{"compound": "Pt2Ge", "space_group": "P31m", "system": "Ga substituting for Pt (11-fold site), 1 in 18", "method": "HSE12s", "electronic DOS in a window of about ±0.4 eV centered on the Fermi energy [states/eV per atom]": 0.148}
{"compound": "nickel trialuminide", "space_group": "Pnma", "system": "platinum on the nickel site (Pt_Ni), 1 in every 8 substituted", "method": "BLYP", "electronic DOS in a window of about ±0.4 eV centered on the Fermi energy [states/eV per atom]": 0.288}
{"compound": "manganese diantimonide (111)", "space_group": "Pa-3", "system": "3.7 Å thick film", "method": "vdW-DF-cx", "electronic DOS in a window of about ±0.4 eV centered on the Fermi energy [states/eV per atom]": 0.518, "spin polarization around the Fermi energy [%]": -30.49, "max. atomic spin moment ms [Bohr magnetons]": 3.271}
{"compound": "Ca4MgIn3", "space_group": "R-3m", "system": "tin on the magnesium site (Sn_Mg), 1 in every 4 substituted", "method": "PBEsol", "electronic DOS in a window of about ±0.4 eV centered on the Fermi energy [states/eV per atom]": 0.492}
{"compound": "TiNiSi4", "space_group": "C2/m", "system": "neutral titanium-on-nickel antisite defect (Ti_Ni), 36-atom simulation cell", "method": "r2SCAN", "electronic DOS in a window of about ±0.4 eV centered on the Fermi energy [states/eV per atom]": 0.329}
{"compound": "Sc3GeN2", "space_group": "P63/mmc", "system": "neutral Sc vacancy (3-fold site), 36-atom cell", "method": "HSE06", "electronic DOS in a window of about ±0.4 eV centered on the Fermi energy [states/eV per atom]": 0.172}
{"compound": "Li2MgIn", "space_group": "Fm-3m", "system": "Na substituting for Li, 1 in 16", "method": "r2SCAN-L", "electronic DOS in a window of about ±0.4 eV centered on the Fermi energy [states/eV per atom]": 0.310}
{"compound": "BaPd3Ga4", "space_group": "P4/mmm", "system": "Au substituting for Pd (8-fold site), 16.7% Au", "method": "r2SCAN", "electronic DOS in a window of about ±0.4 eV centered on the Fermi energy [states/eV per atom]": 0.404}
{"compound": "MnAlSi", "space_group": "P4/nmm", "system": "indium on the aluminum site (In_Al), 1 in every 8 substituted", "method": "HSE06", "electronic DOS in a window of about ±0.4 eV centered on the Fermi energy [states/eV per atom]": 0.303, "spin polarization around the Fermi energy [%]": -32.98, "total magnetization of the cell [Bohr magnetons]": 26.72, "max. atomic spin moment ms [Bohr magnetons]": 3.669}
{"compound": "MoNi7", "space_group": "Fm-3m", "system": "neutral molybdenum-site vacancy (V_Mo), 32-atom simulation cell", "method": "r2SCAN", "electronic DOS in a window of about ±0.4 eV centered on the Fermi energy [states/eV per atom]": 1.093, "spin polarization around the Fermi energy [%]": -51.48, "total magnetization of the cell [Bohr magnetons]": 12.09, "max. atomic spin moment ms [Bohr magnetons]": 0.966}
{"compound": "Cr2TiZr2N5", "space_group": "R3m", "system": "neutral Cr vacancy (site 1 of 2), 40-atom cell", "method": "r2SCAN", "remark": "not the ground state; doubtful: the cell isn't fully relaxed", "electronic DOS in a window of about ±0.4 eV centered on the Fermi energy [states/eV per atom]": 0.259, "spin polarization around the Fermi energy [%]": -22.14, "total magnetization of the cell [Bohr magnetons]": 16.41, "max. atomic spin moment ms [Bohr magnetons]": 2.396}
{"compound": "Sr2Ag3Zn4Sn", "space_group": "C222", "system": "gallium on the zinc site (Ga_Zn) (site 1 of 3), 1 in every 12 substituted", "method": "PBEsol", "electronic DOS in a window of about ±0.4 eV centered on the Fermi energy [states/eV per atom]": 0.446}
{"compound": "Sr3AuSn3", "space_group": "P-1", "system": "neutral Sn vacancy (next to 2 Sn), 28-atom cell", "method": "r2SCAN", "electronic DOS in a window of about ±0.4 eV centered on the Fermi energy [states/eV per atom]": 0.357}
{"compound": "HfTa2Nb5N8", "space_group": "P1", "system": "neutral niobium-on-tantalum antisite defect (Nb_Ta) (site 1 of 2), 32-atom simulation cell", "method": "HSE06", "electronic DOS in a window of about ±0.4 eV centered on the Fermi energy [states/eV per atom]": 0.209}
{"compound": "Mo3Pd2N", "space_group": "P4132", "method": "TASK", "electronic DOS in a window of about ±0.4 eV centered on the Fermi energy [states/eV per atom]": 0.485}
{"compound": "YSc2WHf3N8", "space_group": "C2/m", "method": "OFR2", "electronic DOS in a window of about ±0.4 eV centered on the Fermi energy [states/eV per atom]": 0.300}
{"compound": "Ta17CuN18", "space_group": "R3m", "method": "r2SCAN", "electronic DOS in a window of about ±0.4 eV centered on the Fermi energy [states/eV per atom]": 0.192}
{"compound": "LaRuPd2Al4", "space_group": "R-3m", "system": "neutral palladium-on-aluminum antisite defect (Pd_Al) (13-fold site), 32-atom simulation cell", "method": "HSE06", "electronic DOS in a window of about ±0.4 eV centered on the Fermi energy [states/eV per atom]": 0.306}
{"compound": "V4MnAl", "space_group": "P4/mmm", "system": "zirconium on the vanadium site (Zr_V) (next to 4 Al, 1 Mn and 9 V), 1 in every 16 substituted", "method": "vdW-DF-cx", "electronic DOS in a window of about ±0.4 eV centered on the Fermi energy [states/eV per atom]": 1.063}
{"compound": "La2IrGe3", "space_group": "Fmmm", "system": "palladium on the iridium site (Pd_Ir), 1 in every 4 substituted", "method": "v2-sregTM", "electronic DOS in a window of about ±0.4 eV centered on the Fermi energy [states/eV per atom]": 0.447}
{"compound": "Sc2Zn3In3", "space_group": "Pmmm", "method": "HISS", "electronic DOS in a window of about ±0.4 eV centered on the Fermi energy [states/eV per atom]": 0.364}
{"compound": "Mg2Rh3In", "space_group": "Cmmm", "system": "neutral magnesium-on-rhodium antisite defect (Mg_Rh) (next to 2 In and 6 Mg), 54-atom simulation cell", "method": "OFR2", "electronic DOS in a window of about ±0.4 eV centered on the Fermi energy [states/eV per atom]": 0.421}
{"compound": "Au4Zn3In", "space_group": "P4/mmm", "system": "neutral zinc-site vacancy (V_Zn) (site 1 of 3), 32-atom simulation cell", "method": "MS-B86bl", "remark": "doubtful", "electronic DOS in a window of about ±0.4 eV centered on the Fermi energy [states/eV per atom]": 0.274}
{"compound": "ScCoIn5", "space_group": "P4/mmm", "system": "neutral indium-site vacancy (V_In) (11-fold site), 28-atom simulation cell", "method": "vdW-DF3-opt2", "electronic DOS in a window of about ±0.4 eV centered on the Fermi energy [states/eV per atom]": 0.493}
{"compound": "La2Pt4InSi3", "space_group": "C222", "system": "zinc on the silicon site (Zn_Si) (4-fold site), 1 in every 9 substituted", "method": "HSE06", "electronic DOS in a window of about ±0.4 eV centered on the Fermi energy [states/eV per atom]": 0.417}
{"compound": "Au3In4Sn2", "space_group": "I-4m2", "system": "neutral carbon interstitial (C_i), 45-atom simulation cell", "method": "PBEsol", "electronic DOS in a window of about ±0.4 eV centered on the Fermi energy [states/eV per atom]": 0.355}
{"compound": "BaCuAs", "space_group": "P-6m2", "method": "PBEsol+D3", "electronic DOS in a window of about ±0.4 eV centered on the Fermi energy [states/eV per atom]": 0.382}
{"compound": "HfAgAu3", "space_group": "Amm2", "method": "r2SCAN", "electronic DOS in a window of about ±0.4 eV centered on the Fermi energy [states/eV per atom]": 0.420, "mixing enthalpy with respect to I4/mmm HfAu4 and I4/mmm HfAg4 [meV/atom]": -28.77}
{"compound": "TaNb3Co8Al4", "space_group": "Pm-3m", "method": "PBEsol", "electronic DOS in a window of about ±0.4 eV centered on the Fermi energy [states/eV per atom]": 0.530, "spin polarization around the Fermi energy [%]": 9.43, "max. atomic spin moment ms [Bohr magnetons]": 0.992, "MAE (positive for easy axis) [meV/atom]": 0.000, "magnetocrystalline anisotropy energy per unit volume (positive values favor an easy axis) [MJ/m³]": 0.000, "atomic orbital magnetic moment (most magnetic element) [Bohr magnetons]": 0.038}
{"compound": "MgRh2Si", "space_group": "P4/mmm", "system": "neutral rhodium-on-magnesium antisite defect (Rh_Mg), 32-atom simulation cell", "method": "HSE06", "remark": "doubtful: a missing or small moment may come from starting with too little spin, or none", "electronic DOS in a window of about ±0.4 eV centered on the Fermi energy [states/eV per atom]": 0.277}
{"compound": "alpha-iron disilicide", "system": "sodium on the iron site (Na_Fe), Na doping level: 25%", "method": "r2SCAN", "electronic DOS in a window of about ±0.4 eV centered on the Fermi energy [states/eV per atom]": 0.214, "spin polarization around the Fermi energy [%]": 63.90, "total magnetization of the cell [Bohr magnetons]": 2.994, "max. atomic spin moment ms [Bohr magnetons]": 1.320}
{"compound": "Zr6BiSb2O6", "space_group": "Fmmm", "method": "r2SCAN", "electronic DOS in a window of about ±0.4 eV centered on the Fermi energy [states/eV per atom]": 0.281, "mixing enthalpy with respect to I4/mmm Zr2BiO2 and I4/mmm Zr2SbO2 [meV/atom]": 0.953}